Simulation summary

## (100)-oriented BaMgAg surface (No. 139), 11.8 Å slab
LDA results
mean density of states in a window of roughly ±0.2 eV centred on E_F: 0.715 states/eV per atom

## (11-20)-oriented GdCuO2 surface (No. 166), 7.2 Å slab
HSE06 results
ionization potential: 4.7 eV

## (001)-oriented Sc5S2 surface (No. 15), 9.3 Å slab
HSE06 results
work function: 3.4 eV

## In3Ga2AsSb4 (Imm2), (100) surface, 4.4 Å film
AM05 results
remark: doubtful: it includes the strain energy of another functional's geometry
surface energy σ: 0.4 J/m2

## Hf4GeC2S (No. 187)
rMS-RPBEl results
mean density of states in a window of roughly ±0.4 eV centred on E_F: 0.286 states/eV per atom

## Sc5CO5 (No. 12)
MACE-MPA-0 (machine-learned potential) results
V/N: 12 A^3/atom

## (001)-oriented VW2Si6 surface (No. 21), 6.4 Å slab
r2SCAN results
surface energy σ: 2.3 J/m2

## (110)-oriented Pt3Au surface (No. 123), 7.9 Å slab
PET-OMat-S (machine-learned potential) results
surface energy σ: 1.6 J/m2

## ordered In0.375Ga0.125Al0.5P (No. 156), Si_Ga, 1 of 4 replaced
r2SCAN results
substitutional energy: 1.5 eV

## Zr6RuBi2 (No. 157), Ru_Bi[0], 27-atom supercell, elemental reference states
r2SCAN+SOC results
E_form: 1.3 eV

## Pb5Sn3S8 (No. 25), V_S[0] (site 2 of 6), periodic cell with 32 atoms
rSCAN results
remark: doubtful: the cells may differ in a second way, such as a distortion that only some of them made, so their differences needn't come from the stated change
calculated gap between the highest occupied and lowest unoccupied levels: 0.200 eV

## CaIr2GaSi (P4/nmm)
r2SCAN+SOC results
mean density of states in a window of roughly ±0.2 eV centred on E_F: 0.312 states/eV per atom

## MgSn3O4, 2D form
LAK results
conduction band minimum below the vacuum level: 2.8 eV

## K2B2S7 (No. 2), V_S[0] (site 2 of 4), periodic cell with 44 atoms
HSE06 results
calculated widest gap in the density of states around E_F: 3.482 eV
calculated gap between the highest occupied and lowest unoccupied levels: 3.482 eV

## (110)-oriented Ti3FeRh2 surface (No. 123), 6.2 Å slab
HSE06 results
work function: 4.4 eV

## ordered In0.375Ga0.625Se (No. 156), Pb_Ga (site 4 of 5), 1 of 15 replaced
optB86b-vdW results
remark: doubtful
total spin magnetic moment of the cell: 0.333 μ_B
largest atomic spin magnetic moment: 0.043 μ_B

## ZrS (No. 129), Lu_Zr, 1 of 16 replaced
r2SCAN results
substitutional energy: -0.7 eV

## Ti2TaMn (No. 123)
PBEsol results
mean density of states in a window of roughly ±0.2 eV centred on E_F: 0.985 states/eV per atom
mean Fermi speed: 3.290 10⁵ m/s
G_VRH: 40.15 GPa
polycrystalline Young's modulus (Hill): 111.8 GPa
elastic stiffness coefficient c11: 310.4 GPa
elastic stiffness coefficient c12: 108.5 GPa

## Sc4PdZnAl2 (No. 166), Zn_Sc[0] (next to 4 Al, 1 Pd and 3 Zn), periodic cell with 32 atoms
r2SCAN results
mean density of states in a window of roughly ±0.4 eV centred on E_F: 0.591 states/eV per atom

## ordered Pb3SnSe3.5Te0.5 (No. 6), Sn_Pb[0] (site 3 of 6), periodic cell with 32 atoms
r2SCAN results
average nearest-neighbor outward relaxation at the defect site: -0.039 Å
maximum host-atom displacement: 0.086 Å

## MgCu2SiSe4 (No. 31), W_Si, doped with 12.5% tungsten
PBEsol results
total spin magnetic moment of the cell: 2 μ_B
largest atomic spin magnetic moment: 1.107 μ_B

## (100)-oriented Ta2Si surface (No. 140), 9.2 Å slab
HSE06 results
mean density of states in a window of roughly ±0.2 eV centred on E_F: 0.592 states/eV per atom

## stannite-type Cu2CdSnSe4, Na_Sn, 1 of 4 replaced
HSE06 results
remark: doubtful: it includes the strain energy of another functional's geometry
substitutional energy: 2.3 eV

## Pt2PdAl (No. 127), Pt_Pd[0], periodic cell with 32 atoms
PBEsol results
mean density of states in a window of roughly ±0.4 eV centred on E_F: 0.643 states/eV per atom